First-principles data

Formula & Functional & O-P separation at the saddle point for the dissociating bond [Å] & Modulus of the imaginary harmonic frequency of the transition structure on a rigid slab [cm-1] & net Bader charge of the adsorbate at the transition state [e] & Zero-point energy correction to the forward activation energy [eV] \\
\hline
the reaction POF3* → PF3* + O* on Rh(100) & rev-vdW-DF2 & 2.18 & 189 & -0.75 & -0.02 \\